Computed values

| Formula | Space group | Case | Theory | Result |
|---|---|---|---|---|
| PtBaSi₃ | No. 107 | neutral native Pt interstitial, 25-atom host supercell | PBEsol | near-Fermi-level density of states (DOS, window half-width ≈ 0.4 eV) 0.310 states/eV per atom |
| PbSn₃Pt₄Ti₄ | No. 215 | - | PBEsol | density 10.80 g/cm³; ⟨dNN⟩ 2.662 Å; unit-cell edge length a 6.180 Å; average distance d_avg from Sn to the 4 nearest atoms 2.662 Å; average distance d_avg from Pb to the 4 nearest atoms 2.718 Å |
| InBiSb₄Te₉ | No. 8 | two-dimensional crystal, 1L | PBE+D3(BJ) | ⟨dNN⟩ 2.999 Å; vertical distance between the top and bottom atoms 7.452 Å; unit-cell edge length a 4.255 Å; unit-cell edge length b 22.06 Å |
| zirconium(II) iodide (ZrI₂) | No. 31 | two-dimensional crystal, 1L | rev-vdW-DF2 | electron affinity χ 3.91 eV |